Computed values

Within DFT-r2SCAN, a Zn atom (bonded to 4 O; 3.43 Å from the defect) at an O vacancy (charge 0; the missing O was bonded to 1 In and 2 Zn; nearest metals Zn at 1.6 Å, Zn at 1.6 Å, In at 1.9 Å, Zn at 3.3 Å and Zn at 3.4 Å) in amorphous In-Zn-O with In:Zn = 1:2 (remark: not checked against measurements; a learned potential made the glass; with the core hole its sign may differ) is found to have an initial-state Zn 1s binding-energy shift (relative to its element's mean in the defect-free film) of 0.07 eV and an initial-state Zn 1s binding-energy shift (relative to the same atom without the defect) of 0.01 eV.
The reaction Si-H* + Si(OEt)4 → Si-OEt* + SiH(OEt)3 (ligand's swap with surface hydrogen) on Si(100)-(2×1):H (one H per dimer atom) (simulation cell of area 1.18 nm²) was studied in r2SCAN+rVV10, where its length of the new Si-O bond in the product equals 1.65 Å.
Within PBEsol on rescaled r2SCAN geometries, a free-standing 0.43 nm diameter [001] nanowire of TiSi2 (Fddd) (with a the shortest axis and c the longest, 9 atoms per repeat, as Ti3Si6, 300 K, current along the wire) (remark: not checked against measurements; partly reconstructed from the ideal cut) is found to have a ballistic conductance of 0.833 G₀, a ballistic conductance per cross-sectional area of 0.441 ×10¹⁵ S/m², a ratio to the bulk's ballistic conductance per area of 0.818, a ratio to the bulk's conductivity (at the same constant relaxation time) of 0.280 and a share of the ballistic conductance in the majority spin channel of 58 %.
Within one-shot HSE06 on r2SCAN+rVV10 orbitals and geometries, an unsupported 6-cation-layer (001) slab cleaved from ferroelectric o-ZrO2 (Pca21) (polar c axis, 1×2 cell, 2 OH⁻ on the P+ face and 2 H⁺ on the P− face, 1 Be_Zr + 1 V_O per 53 Å² cell, Be in the outermost cation layer of the P− face) (remark: not checked against measurements) is found to have a solution energy (taking up wurtzite BeO and giving off monoclinic ZrO2) of -0.065 eV per Be.
S-Ga-Ga-Se-Se-Ga-Ga-S (bottom to top) Ga2SSe bilayer of GaSe-type layers in AbbA BaaB stacking (stacking notation starts at the bottom, capitals mark anions) was studied in DFT (LDA) (remark: not checked against measurements), where its interlayer spacing between the facing atomic planes equals 3.157 Å, its interlayer shear mode of rigid layers equals 14.4 cm-1 and its interlayer breathing mode of rigid layers equals 28.0 cm-1.
BaZrO3 perovskite (2 Ga_Zr + 1 O vacancy per 8 f.u.) (lowest-energy arrangement found, fully relaxed cell, Amm2) was studied in DFT-PBEsol (remark: not checked against measurements), where its lowest zone-center optical phonon (39-atom cell, no LO-TO splitting) equals 45 cm-1 and its highest zone-center optical phonon (39-atom cell, no LO-TO splitting) equals 808 cm-1.
Ti on Hf's site next to a vacancy of Hf in HfSiO4 (I41/amd) (charge -1, spin 1/2, about C1 symmetry, nucleus: O with 1 Si at 1.58 Å and 1 Hf at 2.00 Å, 2.9 Å from the atom with the most spin) was studied in r2SCAN on HSE06 geometries (remark: this charge is never the stable one), where its quadrupole coupling eQVzz/h of ¹⁷O equals -3.44 MHz and its net spin on the atom (in its Voronoi cell) equals 0.052 electrons.
An O atom (of a hydroxyl; neighbours Ga at 1.94 Å (which has 5 O), Ga at 2.01 Å (5 O); H at 0.983 Å; 0.98 Å from the defect) at interstitial H (charge +1; as a hydroxyl; nearest metals Ga at 2.4 Å, Ga at 2.5 Å, Zn at 2.8 Å, Zn at 2.9 Å and Zn at 3.3 Å) in amorphous Ga-Zn-O with Ga:Zn = 2:1 (spectrum broadened by 1 eV, photon energies calibrated using the experimental ZnO peak) was studied in r2SCAN with half a core hole (remark: not checked against measurements; a learned potential made the glass; includes a lasting rearrangement of the glass), where its peak cross-section of the O K-edge absorption (the only peak) equals 1.28 Mb.
the splitting of surface-bound CH3CH2OH into surface-bound CH3CHOH and one hydrogen adatom on ruthenium (0001) precovered with methylcyclopentadienyl at an areal density of 1.9 nm⁻² (A = 1.59 nm²) was studied in RPBE//rev-vdW-DF2 (remark: the clean surface's cell may differ in width), where its energy of the transition state less that on the clean surface, both relative to the gas equals 0.38 eV.
The reaction N-H* + SiH3(NEt2) → N-SiH3* + HNEt2 (first ligand exchange) on β-Si3N4(0001) (NH2: 6.0/nm², NH: 6.0/nm²) (simulation cell of area 1.50 nm²) was studied in transition-state theory on HSE06-D3(BJ)//r2SCAN+rVV10 with a ωB97M-V cluster correction (remark: r2SCAN+rVV10 missed its lab check on barriers), where its log10 of the rate constant of crossing the barrier in s⁻¹ (from the adsorbed state, 100 °C) equals -5.3, its log10 of the rate constant of crossing the barrier in s⁻¹ (from the adsorbed state, 200 °C) equals -1.7, its log10 of the rate constant of crossing the barrier in s⁻¹ (from the adsorbed state, 300 °C) equals 0.6 and its log10 of the rate constant of crossing the barrier in s⁻¹ (from the adsorbed state, 400 °C) equals 2.3.
N on O's site next to N on O's site in InGaZnO4 (P2/m) (Ga and Zn ordered in rows, charge +1, spin 1/2, on the O site with 2 Ga and 2 Zn at a mean 1.99 Å and the O site with 2 Ga and 2 Zn at a mean 1.99 Å, about C2h symmetry, nucleus: Ga with 5 O at 1.88 to 2.16 Å, 3.55 Å from the atom with the most spin, mean of 4 alike) was studied in DFT-HSE06, where its net spin on the atom (in its Voronoi cell) equals 0.000 electrons.
Within r2SCAN+rVV10, the reaction O-Al(iBu)2* + NH3 → O-Al(iBu)(NH2)* + isobutane (co-reactant's ligand exchange; following O-H* + Al(iBu)3 → O-Al(iBu)2* + isobutane; the grafted Al is bonded to one O and one OH of the surface) on α-cristobalite SiO2(101) at a hydroxyl coverage of 4.9 nm⁻² (one OH per silanol Si) (simulation cell of area 1.63 nm²) is found to have a length of the new Al-N bond in the product of 1.79 Å and a length of the new H-O bond in the product of 0.99 Å.
Within DD-PBE0, missing oxygen atom in amorphous In-Ga-Zn oxide with In, Ga and Zn in the atomic ratio 5:1:3 (21 sites able to capture electrons sampled, EF − E_CBM = 0) (remark: a learned potential made the glass; not checked against measurements) is found to have a share of sites whose stable charge is +2 of 57 % and a share of sites whose stable charge is 0 of 43 %.
Within optB86b-vdW on r2SCAN geometries, manganese diffusion via vacancies in hexagonal vanadium(III) nitride (P-6m2) (substituting for N, as a complex with a vacant N site) (remark: not checked against measurements) is found to have a solute-vacancy binding energy (positive if they attract) of 0.45 eV.
Within harmonic transition-state theory on optB88-vdW//rev-vdW-DF2, the elementary step CH3CHCH2* → CH2CHCH2* + H* on CoAl(110) (Al/Co termination, AlCl precoverage 6.6 nm⁻²) (A = 0.91 nm²) (remark: the same calculation in rev-vdW-DF2 missed its lab check on clean surfaces' barriers; an adsorbed state may be short-lived; the layer rearranges into a higher form than its reference, and a lower one may exist) is found to have a log10 of the backward rate constant in s⁻¹ (300 °C, per site at unit coverages) of 1.3.
Within DFT-HSE06, an oxygen vacancy in θ-aluminum(III) oxide (C2/m) (O site in a shell of 3 Al, mean radius 1.83 Å, charge states +1 and 0 with net moments of 1 μB and 0 μB respectively, the 0 state being metastable) (remark: one charge is never the lowest (negative U); such barriers missed their lab check, and real ones can be far lower) is found to have a classical capture barrier from the configuration-coordinate curves (electron capture at charge +1) of 0.58 eV, a Marcus capture barrier (electron capture at charge +1) of 0.43 eV, a classical capture barrier from the configuration-coordinate curves (hole capture at charge 0) of 0.48 eV and a Marcus capture barrier (hole capture at charge 0) of 0.47 eV.
A vacancy of Sn in rutile SnO2 (P42/mnm) (net spin 0 μB at charge 0 and 1 μB at charge -1, in a metastable form at charge 0) was studied in HISS (remark: the same atoms are lower as another defect; this method missed its lab check), where its transition level above valence band (0/-1) equals 1.84 eV and its transition level below conduction band (0/-1) equals 2.21 eV.
Within ωB97M-V/SMD//B3LYP-D4 with no outer waters, [PtCl2(OH)2]²⁻(aq) (singlet with a square-planar ligand arrangement) is found to have a Wiberg bond order from Pt to Cl of 0.43 and a Wiberg bond order from Pt to hydroxide of 0.45.
Within DFT-HSE06, the complex formed by a cadmium substitutional on gallium and a phosphorus vacancy in gallium monophosphide (charge +1, spin 1/2, about Cs symmetry, nucleus: P with 4 Ga at 2.36 Å, 5.79 Å from the atom with the most spin, mean of 2 alike) (remark: this charge is never the stable one) is found to have a net spin on the atom (in its Voronoi cell) of 0.004 electrons, a net s spin on the atom (in its PAW sphere) of 0.001 electrons and a net p spin on the atom (in its PAW sphere) of 0.002 electrons.
Within HSE06 on r2SCAN+rVV10 geometries, a bilayer of BiTeCl (Te-Bi-Cl from the bottom) in AbC BcA stacking (stacking notation starts at the bottom, capitals mark anions) (remark: not checked against measurements) is found to have a computed band gap of 1.51 eV.
Within DFT-HSE06, Mn on Mo's site in 2H-MoS2 (P63/mmc) (remark: less sure for a partly filled d or f shell; a charge may not be stable; this method missed its lab check) is found to have a transition level below conduction band (-1/-2) of 0.00 eV.
Within ωB97M-V/SMD//B3LYP-D4, the aqueous cleavage of the Si-O bond of SiH(SiH3)2-OH (a cluster model of silicon) by F⁻ (3 additional explicit H₂O, etchant at 1 mol L⁻¹, associative reaction path) (remark: this method missed its lab check; rough, as its top isn't a saddle) is found to have a gas-phase electronic part of the Gibbs energy barrier at 25 °C of -10.2 kJ/mol, a continuum solvation part of the Gibbs energy barrier at 25 °C of 33.9 kJ/mol, a zero-point part of the Gibbs energy barrier at 25 °C of 7.3 kJ/mol and a thermal enthalpy part of the Gibbs energy barrier at 25 °C of -2.5 kJ/mol.
indium interstitial near the heterointerface of an amorphous HfO2 film on amorphous InGaZn4O7 (4.4 Å into the amorphous InGaZn4O7 from interface 1, bonded to 5 O at charge +3) was studied in HISS (remark: one site in one model; shallow levels aren't counted; includes a wider rearrangement of the stack; the defect moves or rebonds away from this site), where its stable charge across the gap of amorphous InGaZn4O7 equals 3 e.
Within PBE0-D3(BJ)/SMD//B3LYP-D4 with 12 explicit outer waters, the aqueous equilibrium [Ag(C2H4NO2)(H2O)2] + C2H4NO2⁻ ⇌ [Ag(C2H4NO2)2]⁻ + 2 H2O (ligand, in any protonation state: glycinate) (remark: the same calculation in ωB97M-V/SMD missed its lab check; the method's mean absolute error on like measurements is 3.3 log units) is found to have a log10 of the binding constant at 25 °C of 6.4.